Computed values

Crystal; Space group; Theory; Remark; Hole mass (harmonic mean over directions) [m_e]
CsRb2LiF4; Imm2; r²SCAN; doubtful; 4.174
ordered Cd0.4Zn0.6S0.8Se0.2; No. 119; vdW-DF2; doubtful; 0.277
ordered Ga0.2Al0.8Sb; No. 160; r²SCAN; -; 0.164
zinc molybdate (ZnMoO4); No. 88; PBEsol; -; 3.132